Computed values

## SnHf3 (space group P6_3/mmc)
r2SCAN meta-GGA results
transport spin polarization (negative if minority spins dominate): 0.00 %
ωp,min over all directions: 2.86 eV
highest Drude plasma frequency along any direction: 3.75 eV
product of bulk resistivity and electron mean free path: 17.8 10⁻¹⁶ Ω m²
resistivity–mean free path product along the most favorable axis: 12.7 10⁻¹⁶ Ω m²
resistivity–mean free path product along the least favorable axis: 22.1 10⁻¹⁶ Ω m²

## CdPtY4 (space group F-43m)
r2SCAN meta-GGA results
transport spin polarization (negative if minority spins dominate): 0.00 %
ωp,min over all directions: 1.51 eV
highest Drude plasma frequency along any direction: 1.51 eV
product of bulk resistivity and electron mean free path: 40.6 10⁻¹⁶ Ω m²
resistivity–mean free path product along the most favorable axis: 40.6 10⁻¹⁶ Ω m²
resistivity–mean free path product along the least favorable axis: 40.6 10⁻¹⁶ Ω m²

## HfTlTe2 (space group P-3m1)
r2SCAN+rVV10 results
transport spin polarization (negative if minority spins dominate): 0.00 %
√⟨v_F²⟩: 6.47 10⁵ m/s
ωp,min over all directions: 3.19 eV
product of bulk resistivity and electron mean free path: 23.3 10⁻¹⁶ Ω m²
resistivity–mean free path product along the most favorable axis: 20.3 10⁻¹⁶ Ω m²
resistivity–mean free path product along the least favorable axis: 33.0 10⁻¹⁶ Ω m²

## Ba3As4O12 (space group Im-3m)
r2SCAN meta-GGA results
transport spin polarization (negative if minority spins dominate): 0.00 %
ωp,min over all directions: 3.62 eV
highest Drude plasma frequency along any direction: 3.62 eV
product of bulk resistivity and electron mean free path: 36.1 10⁻¹⁶ Ω m²
resistivity–mean free path product along the most favorable axis: 36.1 10⁻¹⁶ Ω m²
resistivity–mean free path product along the least favorable axis: 36.1 10⁻¹⁶ Ω m²

## orthorhombic SnTi3
r2SCAN meta-GGA results
transport spin polarization (negative if minority spins dominate): 0.00 %
ωp,min over all directions: 1.35 eV
highest Drude plasma frequency along any direction: 1.71 eV
product of bulk resistivity and electron mean free path: 33.3 10⁻¹⁶ Ω m²
resistivity–mean free path product along the most favorable axis: 28.5 10⁻¹⁶ Ω m²
resistivity–mean free path product along the least favorable axis: 43.0 10⁻¹⁶ Ω m²

## 1T-rhodium ditelluride
r2SCAN+D4 results
transport spin polarization (negative if minority spins dominate): 0.00 %
√⟨v_F²⟩: 6.95 10⁵ m/s
plasma energy along the a direction: 5.74 eV
plasma frequency along the b axis: 5.74 eV
ωp,c: 4.27 eV
ωp,min over all directions: 4.27 eV

## RhCa2Sr (space group Cmcm)
r2SCAN meta-GGA results
transport spin polarization (negative if minority spins dominate): 0.00 %
ωp,min over all directions: 2.87 eV
highest Drude plasma frequency along any direction: 3.14 eV
product of bulk resistivity and electron mean free path: 24.9 10⁻¹⁶ Ω m²
resistivity–mean free path product along the most favorable axis: 23.0 10⁻¹⁶ Ω m²
resistivity–mean free path product along the least favorable axis: 27.2 10⁻¹⁶ Ω m²

## Pt3Ac (space group P6_3/mmc)
r2SCAN meta-GGA results
transport spin polarization (negative if minority spins dominate): 0.00 %
ωp,min over all directions: 2.87 eV
highest Drude plasma frequency along any direction: 2.87 eV
product of bulk resistivity and electron mean free path: 21.2 10⁻¹⁶ Ω m²
resistivity–mean free path product along the most favorable axis: 21.2 10⁻¹⁶ Ω m²
resistivity–mean free path product along the least favorable axis: 21.4 10⁻¹⁶ Ω m²

## Mo3Ti (space group Immm)
r2SCAN meta-GGA results
transport spin polarization (negative if minority spins dominate): 0.00 %
ωp,min over all directions: 5.16 eV
highest Drude plasma frequency along any direction: 6.66 eV
product of bulk resistivity and electron mean free path: 8.8 10⁻¹⁶ Ω m²
resistivity–mean free path product along the most favorable axis: 7.4 10⁻¹⁶ Ω m²
resistivity–mean free path product along the least favorable axis: 11.5 10⁻¹⁶ Ω m²

## Ac4GeSe3 (space group I4/mmm)
r2SCAN meta-GGA results
transport spin polarization (negative if minority spins dominate): 0.00 %
ωp,min over all directions: 3.43 eV
highest Drude plasma frequency along any direction: 3.92 eV
product of bulk resistivity and electron mean free path: 24.7 10⁻¹⁶ Ω m²
resistivity–mean free path product along the most favorable axis: 22.9 10⁻¹⁶ Ω m²
resistivity–mean free path product along the least favorable axis: 29.3 10⁻¹⁶ Ω m²

## Hf2Te3 (space group P6_3/mmc)
r2SCAN+rVV10 results
transport spin polarization (negative if minority spins dominate): 0.00 %
√⟨v_F²⟩: 3.69 10⁵ m/s
ωp,min over all directions: 0.18 eV
product of bulk resistivity and electron mean free path: 80.8 10⁻¹⁶ Ω m²
resistivity–mean free path product along the most favorable axis: 54.1 10⁻¹⁶ Ω m²
plasma energy along the a direction: 1.92 eV

## kotulskite (PdTe) (space group P63/mmc)
r2SCAN+rVV10 results
transport spin polarization (negative if minority spins dominate): 0.00 %
√⟨v_F²⟩: 6.35 10⁵ m/s
ωp,min over all directions: 5.08 eV
product of bulk resistivity and electron mean free path: 11.3 10⁻¹⁶ Ω m²
resistivity–mean free path product along the most favorable axis: 8.1 10⁻¹⁶ Ω m²
resistivity–mean free path product along the least favorable axis: 14.1 10⁻¹⁶ Ω m²

## PtY2Si (space group Amm2)
r2SCAN meta-GGA results
transport spin polarization (negative if minority spins dominate): 0.00 %
ωp,min over all directions: 1.52 eV
highest Drude plasma frequency along any direction: 3.70 eV
product of bulk resistivity and electron mean free path: 23.5 10⁻¹⁶ Ω m²
resistivity–mean free path product along the most favorable axis: 14.7 10⁻¹⁶ Ω m²
resistivity–mean free path product along the least favorable axis: 62.2 10⁻¹⁶ Ω m²

## spinel CuRh2S4 (space group Fd-3m)
r2SCAN meta-GGA results
transport spin polarization (negative if minority spins dominate): 0.00 %
ωp,min over all directions: 1.88 eV
highest Drude plasma frequency along any direction: 1.88 eV
product of bulk resistivity and electron mean free path: 26.0 10⁻¹⁶ Ω m²
resistivity–mean free path product along the most favorable axis: 26.0 10⁻¹⁶ Ω m²
resistivity–mean free path product along the least favorable axis: 26.0 10⁻¹⁶ Ω m²

## B2 AlSc (space group Pm-3m)
r2SCAN meta-GGA results
transport spin polarization (negative if minority spins dominate): 0.00 %
ωp,min over all directions: 3.67 eV
highest Drude plasma frequency along any direction: 3.67 eV
product of bulk resistivity and electron mean free path: 19.6 10⁻¹⁶ Ω m²
resistivity–mean free path product along the most favorable axis: 19.6 10⁻¹⁶ Ω m²
resistivity–mean free path product along the least favorable axis: 19.6 10⁻¹⁶ Ω m²

## ScHfN2 (space group P63/mmc)
r2SCAN meta-GGA results
transport spin polarization (negative if minority spins dominate): -1 %
ωp,min over all directions: 3.83 eV
highest Drude plasma frequency along any direction: 4.86 eV
product of bulk resistivity and electron mean free path: 14.2 10⁻¹⁶ Ω m²
resistivity–mean free path product along the most favorable axis: 10.4 10⁻¹⁶ Ω m²
resistivity–mean free path product along the least favorable axis: 17.4 10⁻¹⁶ Ω m²